Simulation summary

1. Y₃Cu₄Zn₂ (C2/m): MACE-MPA-0 (machine-learned potential) mean atomic volume 19.2 Å³ per atom